Calculated properties

With TPSS, we obtain for LiSi<sub>2</sub>P<sub>3</sub> (space group Imm2) (remark: doubtful: the gap is so narrow that the bands may be inverted) an electron effective mass of 0.33 m_e. Calculations on HfTiNi2W2 (space group Imm2) with optB86b-vdW yield a density of states within about 0.2 eV of the Fermi energy of 1.250 states/eV per atom. Calculations on MgHg<sub>2</sub>Cl<sub>6</sub> (space group C2/m) with RS-DDH yield a calculated minimum direct energy gap of 4.691 eV. Calculations on NaBa<sub>2</sub>CsCl<sub>6</sub> (space group R3) with PBEsol yield a min. optical phonon freq. at Γ (imag. as negative) of 43.59 cm-1, an average ε<sub>∞</sub> of 2.597, a directionally averaged long-wavelength refractive index of 1.612 and an extraordinary minus ordinary refractive index of -0.010. Calculations on Cd<sub>2</sub>SnSiBi<sub>4</sub> (space group I-42m) with HSE06 yield a mean atomic volume of 35.8 Å3/atom. Calculations on In<sub>4</sub>Sn<sub>2</sub>TeS (space group I-4) (fixed Ga<sub>4</sub>Sn<sub>2</sub>TeS cell) with PBEsol yield a calculated minimum direct energy gap of 0.390 eV. Calculations on Rb<sub>3</sub>Cr<sub>3</sub>Te<sub>5</sub>S (space group Cm) with PET-OMat-S (machine-learned potential) yield an isotropic shear modulus μ (Hill approximation) of 18.05 GPa, an E<sub>VRH</sub> of 46.06 GPa, a frequency of the highest optical mode at Γ in the computed cell of 242.9 cm-1, a RbCrS<sub>2</sub>–RbCrTe<sub>2</sub> mixing energy (R3m endmembers as reference) of 26.02 meV per atom, a Poisson's ratio ν<sub>H</sub> in the Hill approximation of 0.276 and a longitudinal wave velocity of the polycrystalline aggregate of 3.405 km s⁻¹. Calculations on CsLuSe<sub>2</sub> (space group P-3m1) with r2SCAN yield a mean atomic volume of 31.6 Å3/atom. With TASK, we obtain for Ba2GaNbO6 (space group Fm-3m) a calculated minimum direct energy gap of 4.224 eV. With optPBE-vdW, we obtain for Mn<sub>2</sub>AlSi (space group P4/mmm) a min. optical phonon freq. at Γ (imag. as negative) of 199.0 cm-1. With r2SCAN, we obtain for Mn2Pt3 (space group I4/mmm) (remark: not the ground state) an elastic modulus C<sub>13</sub> of 162.8 GPa, an elastic modulus C<sub>33</sub> of 245.4 GPa, an elastic modulus C<sub>44</sub> of 95.58 GPa, a maximum site-projected spin moment of 4.123 μB, a Poisson's ratio ν<sub>H</sub> in the Hill approximation of 0.327 and a longitudinal wave velocity of the polycrystalline aggregate of 4.354 km s⁻¹. Calculations on half-Heusler ScAuSn (space group F-43m) (at 8 GPa) with HSE06 yield a unit cell dimension a of 6.317 Å, a calculated density of 9.503 g/cm3, an average distance from each atom to its closest neighbor of 2.735 Å, a shortest Sn–X distance (X in the first shell) of 2.735 Å, a maximum distance from Sn to its first-shell neighbors of 2.735 Å and a relative volume variation of -6.533 %. Experiment gives ScAuSn (MgAgAs type, F-43m) at ambient pressure a = 6.419 Å.